{"compound": "MgZnO2 (magnesium zinc oxide)", "space_group": "Pmc21", "system": "(010) slab, 5.6 Å thin film", "method": "rigid-ion Morse (force field)", "surface energy per unit area [J/m2]": 1.21}
{"compound": "TaMo", "space_group": "Cmmm", "system": "(100) surface, 8.0 Å film", "method": "GGA-PBEsol", "surface energy per unit area [J/m2]": 3.47}